| compound | symmetry | system | theory | net moment change per monovacancy (ΔM_vac) [μ_B] |
|---|---|---|---|---|
| La4Zn2TaVO12 | P-1 | neutral Zn vacancy | r2SCAN+U | -2 |
| HfSnS₃ | R-3, No. 148 | neutral vacancy on the S sublattice (VS) | HSE06+D3 | 0.00 |
| Mn₄Co₄Ni₄GeSi₃ | Cmmm, No. 65 | neutral vacancy on the Co sublattice (VCo) | r2SCAN meta-GGA | -2.14 |
| dimagnesium titanate | Pnma, No. 62 | neutral vacancy on the O sublattice (VO) | r2SCAN meta-GGA | 0.00 |
| K₂HgCd₂Te₄ | Ibam, No. 72 | neutral vacancy on the Cd sublattice (VCd) | r2SCAN meta-GGA | 0.00 |
| Ta₂BN | Cmcm, No. 63 | neutral vacancy on the N sublattice (VN) | r2SCAN meta-GGA | 0.00 |
| Ca₂PaN₃ | C2/m, No. 12 | neutral vacancy on the N sublattice (VN) | r2SCAN meta-GGA | 0.00 |
| NaBa₃SiS₃ | I-43m, No. 217 | neutral vacancy on the S sublattice (VS) | r2SCAN meta-GGA | 0.67 |